Computed values

compound & symmetry & expt. & theory & result \\
\hline
orthorhombic Ba$_2$Lu$_2$O$_5$ & Ima2 & - & r2SCANh & calculated direct gap E$_g$^dir 3.48 eV; density 7.32 g/cm3; decomposition energy (negative if stable) 38 meV per atom \\
tetragonal ordered Sr$_{0.8}$Ca$_{0.2}$O & I4/m & - & r2SCAN0 & calculated direct gap E$_g$^dir 6.04 eV; density 4.79 g/cm3; decomposition energy (negative if stable) 20 meV per atom \\
rhombohedral Li$_2$Ta$_4$O$_{11}$ & R-3c & - & HSE & calculated direct gap E$_g$^dir 5.20 eV \\
trigonal CdIn$_2$Se$_4$ (cadmium indium selenide) & P-3m1 & CdIn2Se4 (P-42m): density = 5.54 g/cm³ (direct experimental density, not x-ray); CdIn2Se4 (α, P-42m): smallest direct gap = 1.64 eV (optical absorption) & HSE06+D3 & calculated direct gap E$_g$^dir 0.48 eV; density 5.87 g/cm3; decomposition energy (negative if stable) 100 meV per atom \\